Computed values

formula, system, method, remark, result
"acetylacetone (enol) adsorbed on fluorinated hexagonal La2O3(0001), with 15.0 F per nm²", "coverage 0.83 per nm², intact", r2SCAN+rVV10, "one of several forms of this termination; the surface is metastable, as it has a lower form", "deformation energy of the surface 0.24 eV; E_def(adsorbate) 0.06 eV; interaction energy between the deformed adsorbate and the deformed surface -1.55 eV; ΔEc,nl on adsorption (nonlocal dispersion term) -0.41 eV"
amorphous In-Ga oxide (In:Ga = 2:1), "O atom (bonded to 2 In and 1 Ga at 1.83 to 2.16 Å), defect-free, quenched sample 6", r2SCAN with semicore states, such values missed their lab check; a learned potential made the glass, nuclear quadrupole coupling constant C_Q of ¹⁷O 5.74 MHz